According to SCAN0, the Sn_Sb defect in Br3 Ca3 Sb1 (Pm-3m) (1 of 4 replaced) has a computed widest gap near the Fermi level of 2.341 eV and a computed gap between filled and empty levels of 0.000 eV.
At the MVS level, Al4 Co2 Ni1 Ru1 (P4/mmm) shows a net magnetic moment of 0.06 μB/atom.
At the hybrid DFT (HSE06) level, the (11-20) surface of ordered Mg0.5Cd0.25Hg0.25Te (P3m1) (slab thickness = 11.4 Å) shows a computed smallest direct gap of 2.128 eV.
At the DFT (r2SCAN) level, the Cr_Si defect in A15 Mo3Si (1 of 8 replaced) shows a density of states within about 0.4 eV of the Fermi level of 0.508 states/eV per atom, a spin polarisation near the Fermi level of 6.24 %, a net spin moment of the cell of 3.187 μB and a largest spin moment on one atom of 2.731 μB.
According to DFT (LDA), the (100) surface of Cr3 Rh4 (I4/mmm) (slab thickness = 5.3 Å) (remark: doubtful: the cells may differ in a second way, such as a distortion that only some of them made, so their differences needn't come from the stated change) has a work function of 4.83 eV.
At the DFT (LDA) level, the (010) surface of Y2ScZr3N6 (C2/m) (14.7 Å film) shows a density of states within about 0.2 eV of the Fermi level of 0.392 states/eV per atom.
According to r2SCAN+D4, a sheet of SbSeCl (R-3m) (5 layers) (remark: doubtful) has an ionization energy of 6.46 eV.
At the DFT (LDA) level, Bi substituting for Si (site 3 of 6) in Sn3GeSi6 (Cm) (1 in 18) shows a computed gap between filled and empty levels of 0.000 eV.
At the WC level, the neutral V_Na defect in Li1 Na1 Po1 (P4/nmm) (relative to the pure elements, supercell of 24 atoms) shows a formation energy of 2.28 eV.
At the SevenNet-l3i5 (machine-learned potential) level, ordered Hf0.25Zr0.75O2 (I-42m) shows an energy of mixing from HfO2 and ZrO2 in the P42/nmc structure of 0.820 meV/atom.
At the DFT (PBEsol) level, the neutral V_H defect in Ba2 H1 N1 (R3m) (cell size N_atoms = 28) shows a net spin moment of the cell of 1 μB and a largest spin moment on one atom of 0.019 μB.
At the MACE-MPA-0+D3(BJ) (machine-learned potential) level, InAl2GaP3Sb (Pm) shows a volume of 23.5 Å³/atom.